Within r2SCAN with independent particles and HSE06's gap, SbPSe3 in #143 (gap: HSE06, wavelength: 589, thickness: 50) is found to have a polarization-dependent absorption edge shift of 0.00 eV, an optical absorption coefficient α at 589 nm of 20.79 per μm, a theoretical maximum solar cell efficiency for a film 50 nm thick of 22.2 % and an electronic contribution to the relative permittivity at the independent-particle level of 12.46. Within r2SCAN with independent particles and HSE06's gap, LuAlF6 in R-3 (gap: HSE06, wavelength: 589, thickness: 500) is found to have a polarization-dependent absorption edge shift of 0.01 eV, an optical absorption coefficient α at 589 nm of 0.00 per μm, an electronic contribution to the relative permittivity at the independent-particle level of 1.94 and an Abbe value of 122.4. B3AsSe6 in #205 (gap: HSE06, wavelength: 589, thickness: 500) was studied in r2SCAN with independent particles and HSE06's gap, where its polarization-dependent absorption edge shift equals 0.00 eV, its optical absorption coefficient α at 589 nm equals 0.00 per μm, its electronic contribution to the relative permittivity at the independent-particle level equals 4.83 and its Abbe value equals 10.6. Within r2SCAN with independent particles and HSE06's gap, RbKWO4 in #12 (gap: HSE06, wavelength: 589, thickness: 500) is found to have a polarization-dependent absorption edge shift of 0.16 eV, an optical absorption coefficient α at 589 nm of 0.00 per μm, an electronic contribution to the relative permittivity at the independent-particle level of 2.90 and an Abbe value of 43.1.